ordered GaSb0.25As0.75 (P63mc, No. 186), lattice parameters set to Ga4SbP3 values by MN15-L -> calculated bandgap 1.0 eV; vs lab value: GaSb0.25As0.75 (alloy, F-43m): band gap 1.08 eV (film, 300 K, photoemission)
C6H6S4 (P21, No. 4) by DFT-LDA (remark: doubtful) -> directionally averaged hole effective mass (harmonic mean) 3.685 m0
YSc2GaN4 (Pmmm, No. 47) by PET-OMat-S (machine-learned potential) -> heat of formation -1.4 eV/atom
Cs2K3AuO2Te (P-4m2, No. 115) by DFT (PBEsol) -> bulk modulus B0 22 GPa
LiAuH2 (R-3m, No. 166) by DFT (PBEsol) -> average volume per atom 10 Å3/atom
Mg2Co2Si (P4/mbm, No. 127) by DFT (PBEsol) -> average volume per atom 14 Å3/atom
BaMn2F6 (P-31m, No. 162) by LDA+U -> maximum atom-resolved spin moment 4.544 μB
CoPtSi (P4/nmm, No. 129), uniaxial [001] strain of -2.25% by PET-OMat-S (machine-learned potential) -> E(ε) − E(0) 5.096 meV/atom, uniaxial normal stress (compression negative) -5.818 GPa
CrB-type scandium monosilicide (Cmcm, No. 63), 4 GPa by HSE06 hybrid DFT -> mean density of states in a window of roughly ±0.2 eV centred on EF 0.368 states/eV per atom, Fermi velocity averaged over the Fermi surface 6.274 10⁵ m/s
SrPbZn2O2S2 (P3m1, No. 156) by r2SCAN+rVV10 -> median optical excitation energy 6.236 eV
LuGaF6 (R-3, No. 148) by r2SCAN meta-GGA -> calculated minimum direct band gap 6.734 eV
CdCoRhO4 (Pnma, No. 62) by PBE+U -> lattice parameter along the a axis 9.081 Å, cell length b 2.993 Å, length of lattice vector c 10.73 Å
SrAg2Te2 (I4/mmm) by DFT (PBEsol) (remark: without LO-TO splitting) -> highest-frequency Γ mode without LO–TO splitting 133 cm-1
Sn4S3Te (Amm2), +1.6% biaxial strain in the (100) plane by mBEEF -> average volume per atom 28 Å3/atom
MgZn3Hg2Te6 (C2, No. 5), (001) biaxial strain, ε∥ = +1.6%, ε⊥ = 0 by DFT (PBEsol) -> conduction-band effective mass 0.05 m0
Sc4InGaN2 (P-6m2, No. 187) by DFT-LDA -> heat of formation -1.4 eV/atom